Calculated properties

compound, space group, case, theory, lowest zone-center optical phonon frequency (negative if imaginary) [cm-1]
MgSiP₂, No. 33, -, PET-MAD-S 1.6 (machine-learned potential), 98.83
Pd2InAl, P4/mmm, -, GGA-PBEsol, 89.14
Ti₃Fe intermetallic, No. 71, -, PET-OMat-S (machine-learned potential), 145.6
D022 NbAl₃, -, -0.8% biaxial strain in the (110) plane, optB88-vdW, 159.9